DFT results

When AlW8B3 in P422, tetragonal is calculated with HSE06 hybrid DFT (remark: doubtful: the cell and its end members may not have kept one structure), the energy of mixing ΔE_mix (reference states: W2B and W2Al, both in space group I4/mcm) is 46.17 meV/atom.